Simulation summary

crystal, symmetry, case, theory, remark, electron band mass [m₀]
orthorhombic Cs2AuBi intermetallic, Cmcm, -3% isotropic strain within the (100) plane, GAM, -, 0.19
monoclinic C2H6Zn, P2_1/c, -, rVV10, -, 1.08
triclinic C7H10NO5P, P-1, at 2 GPa, HSE06+D3(BJ), -, 2.17
triclinic Ag2InAlSSe3, P1, -, optB86b-vdW+U, -, 0.10
rhombohedral Pb3Cd2S3Te2, R3m, "ε_[1-100] = +3%, uniaxial", GGA-PBEsol, -, 0.24
monoclinic lithium gallium hydride (Li3GaH6), C2/m, -, r²SCAN, -, 0.49
HfSnPtSe6, R3, -, LDA, -, 1.07
AgH4WNS4, I-4, -, rev-vdW-DF2, -, 2.07
monoclinic C12H9NOS2, P2_1/c, -, r2SCAN+D3(BJ), doubtful, 4.28
hexagonal Mg2ZnBN3, P6_3/mmc, -2.25% isotropic strain within the (0001) plane, HSE, -, 0.29
monoclinic C6H2F4O2, P2_1/c, at 0.5 GPa, mBEEF, -, 0.63
trigonal MgCd3SSe3, P3m1, -3% isotropic strain within the (0001) plane, GGA-PBEsol, -, 0.11
monoclinic tin platinum selenide (SnPt2Se6), C2/m, -, LDA, -, 0.37
trigonal ScGe2SbTe5, P3m1, at 1 GPa, rev-vdW-DF2, doubtful, 0.31
monoclinic Cu2CdSiSe2Te2, C2, "ε_[001] = -1%, uniaxial", GGA-PBEsol, -, 0.06
orthorhombic magnesium zinc mercury selenide (MgZn2HgSe4), Aem2, -, GGA-PBEsol, -, 0.08
trigonal scandium titanium tantalum oxide (ScTiTaO6), P-31c, -, r²SCAN, doubtful, 1.91
trigonal Sr2CdZnO2Te2, P3m1, -, LAK, -, 0.25
monoclinic lithium lanthanum niobium oxide (LiLa2NbO6), P2_1/c, -, optB88-vdW, -, 2.02
NaBa4Ta3O12, Im-3m, +3% shear strain between [110] and [001], r²SCAN, doubtful: the result may have an error that comes from the set-up or the analysis, 0.84
monoclinic tin tungsten oxide (SnWO5), C2, "ε_[010] = +3%, uniaxial", r²SCAN, -, 1.37
tetragonal tin titanium oxide (Sn2TiO4), P4_2/mbc, "ε_[110] = -1.5%, uniaxial", mBEEF, -, 1.40
monoclinic C13H10N4O5, C2, at 1.5 GPa, HSE06+D3(BJ), doubtful, 2.75
BaGeBr6, Fm-3m, -, SOGGA, -, 0.41
In2Ga4SeS5, Cm, +1.8% shear strain between [010] and [100], r2SCAN+D3(BJ), -, 0.20
tetragonal Cs2CuBrCl6, I4/mmm, [001]–[100] shear strain: +1.5%, HSE, -, 0.63
hexagonal LaSH, P-6m2, at 12 GPa, r²SCAN, -, 0.37
hexagonal PbZnSSe, P6_3mc, -, GGA-PBEsol, -, 0.40
rhombohedral calcium yttrium zirconium oxide (CaY2ZrO6), R3, [0001]–[11-20] shear strain: +6.75%, r²SCAN, doubtful, 1.79
orthorhombic CsO2Cl, Cmcm, +1.5% isotropic strain within the (100) plane, GGA-PBEsol, -, 0.83
tetragonal cesium tantalum selenide (Cs3TaSe4), I-42m, -, r²SCAN, -, 0.94
monoclinic C34H24Te2, C2/c, -, LDA, -, 1.22